Computed values

| formula | symmetry | system | method | D(E) averaged from about 0.2 eV below to about 0.2 eV above EF [states/eV per atom] | average band velocity magnitude at EF [10⁵ m/s] |
|---|---|---|---|---|---|
| W2CoNi | Pmmm | on the lattice of W2PtNi | PBE | 0.882 | 3.353 |